Computed values

With PET-MAD-S 1.6 (machine-learned potential), we obtain for rhombohedral Cd₄HgSSe₄ (R3m) (under biaxial strain of +0.8% in the (0001) plane) a cell volume per atom of 28.6 A^3/atom.